Calculated properties

DFT (PBEsol) predicts that CaTlSbCl6 (#149) has a B0 of 16 GPa. DFT (PBEsol) gives Nb2Mo4IrPt (Pmmm) a B0 of 272 GPa.